Computed values

r2SCAN+rVV10 run on a-Si₃N₄ with 4.3 NH₂/nm² and 4.3 NH/nm², reaction N-H* + Ru(EtCp)(dmpd) → N-Ru(dmpd)* + EtCpH (Ru(EtCp)(dmpd) = (2,4-dimethylpentadienyl)(ethylcyclopentadienyl)ruthenium) at a full inhibitor layer of acetic acid (bound by AcOH + NH2* → C2H3O2* + NH3; 4.3 per nm²), 1.16 nm² periodic slab model (remark: not checked against measurements; its edge-sharing tetrahedra may be unusually reactive; one patch of a glass that a learned potential made; the slab has a lower form) finished: ΔE, separated reactants → separated products = 2.23 eV
LAK on r2SCAN geometries run on low-density a-InGaZnO₄ (ρ = 5.53 g/cm³), In atom (with a share of the trapped electrons; neighbours O at 2.19, 2.20 and 2.22 Å; nearest metal In at 2.98 Å; 2.71 Å from the defect) at interstitial H (charge -1; as a hydroxyl; nearest metals Zn at 2.5 Å, Ga at 2.6 Å, In at 2.7 Å, Zn at 2.8 Å and Ga at 3.0 Å) (remark: such values missed their lab check, which had only other elements; a learned potential made the glass; the structure isn't a minimum in HSE06; metals trap two of the electrons, and in HSE06 such forms are almost never as stable as charge +1; includes a lasting rearrangement of the glass) finished: ¹¹⁵In nuclear quadrupole coupling constant (C_Q) = -330 MHz, asymmetry parameter η of the electric field gradient tensor = 0.56
rev-vdW-DF2 run on a 6-atom W cluster on monolayer WSe2, lowest form found, unreacted with the surface (remark: the same calculation in r2SCAN+rVV10 missed its lab check; rests on an intact structure that is metastable against reacting with the surface) finished: −E_form per atom of the adsorbed cluster, relative to isolated adatoms (positive = stable) = 4.13 eV, binding energy of one atom to the rest of the adsorbed cluster, relative to an isolated adatom (positive if bound) = 5.53 eV, energy to split into supported clusters of 4 and 2 atoms = 6.44 eV
optB88-vdW//rev-vdW-DF2 run on decomposition of surface-bound CH₃CH₂OH to surface-bound CH₃CHOH and H on Mo(110) with 5.3 coadsorbed Br atoms per nm², periodic surface cell of 1.12 square nanometres (remark: the same calculation in rev-vdW-DF2 missed its lab check on clean surfaces' barriers; the layer rearranges into a higher form than its reference, and a lower one may exist; the barrier may be too high, as the path starts above the reactants' lowest state) finished: transition-state energy relative to the adsorbed reactant = 0.97 eV, reverse barrier referenced to the products adsorbed separately = 0.78 eV
HSE06 (partly with r2SCAN force constants) + T-matrix and Boltzmann transport run on bixbyite In₂O₃, Cl incorporated on the O sublattice (Cl_O), 1E20 defects/cc, defect charge +1, free-carrier scattering off (remark: the same calculation in r2SCAN missed its lab check on dopants that give free carriers) finished: lattice thermal conductivity at 300 K with defect scattering from the mass difference only = 12.7 W m-1 K-1
RPBE ΔSCF on r2SCAN+rVV10 geometries run on gaseous 1-dimethylamino-2-methyl-2-propanol (Hdmamp), C atom (bonded to 3 H and N; one of 2 alike), isolated, in vacuum finished: C 1s photoelectron peak position on a vacuum-referenced binding-energy scale calibrated with one experimental line = 291.30 eV, C 1s core-level shift with respect to C bound to 4 H atoms in gaseous CH₄ = 0.46 eV
ωB97M-V/SMD//B3LYP-D4 run on the aqueous cleavage of the Si-O bond of Si(OH)3-OSiH3 (a cluster model of SiO2) by HF, 3 further explicit waters, etchant at 1 mol/L, associative path (remark: this method missed its lab check; the change with temperature is unreliable) finished: Gibbs free energy of activation ΔG‡ at 80 °C for the greatest climb from the reactants or any previously reached minimum = 67.8 kJ/mol, lg(k/s⁻¹) per bond from Eyring theory at 80 °C and c(etchant) = 1 mol/L = 2.8
LAK with a full core hole on r2SCAN geometries run on amorphous mixed oxide of indium, gallium and zinc in the atomic proportions 4:2:3, O atom (neighbours Zn at 1.86 Å (which has 4 O), Zn at 1.94 Å (4 O), In at 2.06 Å (4 O)), melt-quench model no. 3, without defects, 1 eV smearing, energy calibration from the experimental ZnO peak position (remark: not checked against measurements; a learned potential made the glass) finished: oxygen K-edge photoabsorption cross section at peak 1 of 3 = 0.83 Mb, X-ray absorption cross-section σ at the 2nd of 3 O K-edge peaks = 1.09 Mb, maximum cross-section of the 3rd of 3 peaks in the O K-edge absorption spectrum = 0.44 Mb
PBEsol on HSE06 geometries run on monoclinic HfO₂, Fe interstitial defect (Feᵢ), charge -1, spin 1/2, about C1 symmetry, nucleus: Hf with 7 O at 2.10 to 2.26 Å and 1 Fe at 2.70 Å, 2.7 Å from the atom with the most spin finished: Voronoi spin population of the atom = -0.037 electrons
r2SCAN on r2SCAN+rVV10 geometries run on amorphous SiO₂ with 4.1 Si-CH₃ groups/nm², Al atom (in C2H6Al; bonded to 2 C, and to O of the surface) of reacted AlMe3 (split into C2H6Al (on O) and CH3 (on Si)), coverage 0.69 × 10¹⁴ cm⁻² (remark: one small patch, and a learned potential made the glass; other products may be lower) finished: Al Bader charge (ground state) = 2.31 e, final-state partial charge on Al from Bader analysis, including the charge of the core hole = 2.44 e, ΔN_Bader of the adsorbate (core-hole state minus ground state, overestimates charge transfer) = 0.23
transition-state theory on r2SCAN+rVV10 (no better than guessing on published processes) run on bare C54-TiSi2(001) versus amorphous SiO2 with 4.1 OH per nm², initial uptake of MoCl5 after the inhibitor bis(dimethylamino)dimethylsilane (100 Pa; a full layer wherever it stays), precursor at 10 Pa (remark: this method missed its lab check on sticking probabilities; first steps on ideal surfaces, not a film's selectivity; one patch of a glass that a learned potential made; the slab has a lower form; this approach missed its lab check on selectivity) finished: log₁₀ of the uptake-rate ratio of TiSi₂(001) to SiO₂ at 250 °C = 6.8
r2SCAN+rVV10 run on bare (0001) face of ruthenium, reaction HfCp2Cl2 → Hf(C5H5)2Cl* + Cl* (HfCp2Cl2 = dichlorobis(cyclopentadienyl)hafnium) at a full inhibitor layer of bis(dimethylamino)dimethylsilane (bound by SiMe2(NMe2)2 → SiC6H17N2* + ½ H2; 1.9 per nm²), less one molecule per cell,, 1.57 nm² periodic slab model (remark: not checked against measurements; from a constrained structure, not a true saddle) finished: transition-state energy relative to the separated reactants = -0.76 eV, surface reaction barrier starting from the adsorbed state = 0.47 eV, inhibitor-induced shift in transition-state energy (inhibited minus uninhibited surface, each at its best site) = 1.49 eV
r2SCAN run on tetragonal CuAl₂ (I4/mcm, tetragonal), Au incorporated on the Al sublattice (Au_Al) finished: Bader charge on Au = -1.37 e, atomic magnetic moment of gold = 0.0 Bohr magnetons, trace of the relaxation volume tensor = 1.3 Å3, nearest Au–Al separation = 2.60 Å, nearest Au–Cu separation = 2.69 Å
r2SCAN run on amorphous In-Zn-O with In:Zn = 1:3, O atom (bonded to 3 In and 1 Zn; 2.95 Å from the defect) at an O vacancy holding two H (charge +2; as one H on metal and a hydroxyl; the missing O was bonded to 3 In and 1 Zn; nearest metals Zn at 2.1 Å, In at 2.1 Å, In at 2.2 Å, In at 2.7 Å and Zn at 2.8 Å) (remark: such values missed their lab check; a learned potential made the glass) finished: C_Q (e²qQ/h) of ¹⁷O = -4.10 MHz, asymmetry parameter η of the electric field gradient tensor = 0.85
r2SCAN run on cubic C (Fd3̄m, cubic), Sc at a substitutional site (Sc_C) finished: unpaired-spin count for q = +2 = 1, unpaired-spin count for q = +1 = 0.0, unpaired-spin count for q = 0 = 1, unpaired-spin count for q = -1 = 0.0, Sc local moment for q = +2 (PAW sphere) = 0.25 Bohr magnetons, Sc local moment for q = 0 (PAW sphere) = 0.25 Bohr magnetons
LDA run on wurtzite AlN co-doped with Mg (8.33% of cation sites) and Ti (8.33% of cation sites), (0001)-oriented film at -3% biaxial strain, single Al₄₀Mg₄Ti₄N₄₈ special quasirandom structure (remark: not checked against measurements) finished: a-axis lattice parameter = 3.037 Å, lattice parameter c = 5.052 Å